DFT results

180-degree domain wall lying in (010) in ferroelectric Pca21 ZrO2, with the tetragonal pattern kept and the polar layers in register, under -2% biaxial strain normal to the polar axis / r²SCAN (remark: not checked against measurements) / wall energy 323.5 mJ/m² / barrier for the whole wall to move one step (with oxygen staying in its cation tetrahedron) 37.9 mJ/m² / change in polarization across the wall (with oxygen staying in its cation tetrahedron) 118.0 μC/cm²
180-degree domain wall lying in (010) in ferroelectric Pca21 Zr0.821Ti0.179O2, tetragonal pattern flipped at the wall, polar layers unshifted, local structure as in the Pbca phase, one random solid-solution snapshot, N = 168 sites / r2SCAN on r2SCAN+rVV10 geometries (remark: not checked against measurements) / wall energy 32 mJ/m² / mean barrier for the wall to move one step, held flat (with oxygen crossing the cation plane) 220 mJ/m²